DFT results

Formula	Symmetry	System	Method	Result	expt.
Ge6Ho4Ir7	Im-3m, #229	-	r²SCAN	modulus of rigidity 108 GPa; E 268 GPa; Poisson's ratio 0.25; mass density 14 g/cc; inverse volume compressibility 177 GPa; universal anisotropy index A^U 0.03	-
As3InNi4Sr2	P-4m2, #115	-	r²SCAN	ρλ figure of merit along the worst transport axis 18.6 ×10⁻¹⁶ Ω m²	-
InRu4Ti5	P4/mmm, #123	-	r²SCAN	ΔEf -0.68 eV atom⁻¹	-
CaMgPtSn	Amm2, #38	-	r²SCAN	C11 97.6 GPa; C12 58.1 GPa; C13 46.2 GPa; C22 135 GPa; C23 35.9 GPa; C33 99.2 GPa	-
CdI6Tl4	P4/mnc, #128	-	r2SCAN+rVV10	Pugh's ductility index (B/G) 1.85; longitudinal sound velocity vL 2.17 km s⁻¹; sound velocity vT (shear mode) 1.22 km s⁻¹; mean sound speed 1.36 km s⁻¹; Debye temperature (ΘD) 122 K; amorphous limit of the lattice thermal conductivity 0.23 W/m·K	-
AlCu3Y2Zn4	P-4m2, #115	-	r²SCAN	electronic density of states at the Fermi level N(EF) 0.50 per eV per atom	-
rock-salt thallium(I) bromide	-	-	r2SCAN+rVV10 shifted to the HSE06 gap	zero-frequency electronic refractive index 2.20; optical dielectric constant 4.86; n at 589 nm 2.34; optical absorption edge at 1 μm⁻¹ (direct transitions only) 2.74 eV; calculated absorption edge offset above Eg 0.03 eV; optical absorption edge at 10 μm⁻¹ (direct transitions only) 3.75 eV	TlBr (CsCl type, Pm-3m): refractive index 2.384 (at 650 nm); TlBr (Pm-3m): electronic permittivity 5.4 (square of refractive index)
F4MgSn	C2/c, #15	Sn-119 Moessbauer spectrometry	r²SCAN	isomer shift (IS) at the Sn site relative to CaSnO3 or SnO2 4.68 mm/s; tin quadrupole splitting Δ -0.57 mm/s; Sn-site Vzz 6.42 ×10²¹ V/m²; ηQ(Sn) 0.70	-
GeOSY3	P21/m, #11	-	r²SCAN	interband contribution to ε2 at 0.5 eV 18; interband contribution to ε2 at 0.75 eV 16; interband contribution to ε2 at 1 eV 12; interband contribution to ε2 at 1.25 eV 9.4; interband contribution to ε2 at 1.5 eV 7.9; interband contribution to ε2 at 2 eV 8.3	-
Br3CsRb2	P-3m1, #164	-	r2SCAN+rVV10	magnitude of CQ(Rb) 1.85 MHz; Rb NQR frequency ν_NQR (highest line) 0.926 MHz	-
Ca2InPt4Sn3	P-4m2, #115	-	r²SCAN	ρλ figure of merit along the worst transport axis 35.5 ×10⁻¹⁶ Ω m²	-
AlSb2Zr5	I4/mcm, #140	-	r²SCAN	real part of the dielectric constant at a wavelength of 633 nm 0.30; absorptive part ε2 of the complex permittivity for 633 nm light 15	-
La2NiPdGe4	Amm2	-	r²SCAN	electronic density of states at the Fermi level N(EF) 0.42 per eV per atom	-
CoO5S	C2/c, #15	-	r2SCAN+U	average cobalt spin moment with its induced spin polarisation included 2.8 μB	-
Na2Mn2(C2O4)(SO3)2·2H2O	C2/c	-	r2SCAN+U+rVV10	net magnetization 0.00 μB per atom	-
Mg3Sn2Zn	Ibam, #72	-	r²SCAN	C44 12.1 GPa; C55 16.3 GPa; C66 23.6 GPa	-